Computed values

Within PBEsol, the band of the O-H stretch of weakly hydrogen-bonded OH bonded to Si (the lower in wavenumber of 2 such; one mode per cell) at the reacting site before the step O-H* + RuCp2 → O-Ru(C5H5)* + CpH on α-cristobalite SiO2(101) with 4.9 single silanols per nm² (1.6 nm² cell) is found to have a mean bond length ⟨r⟩ of the stretching bonds of 0.984 Å.